{"compound": "pristine cobalt (0001) substrate", "system": "Cl atom (bonded to Zr, and to Co of the surface; one of 2 alike) of intact adsorbed ZrCl4, θ = 1.19 nm⁻²", "method": "r²SCAN ΔSCF on r²SCAN+rVV10 geometries", "remark": "its lab check passed, but had no case like this", "Cl 2p3/2 binding energy (referenced to the Fermi level, calibrated to one measured line) [eV]": 198.48}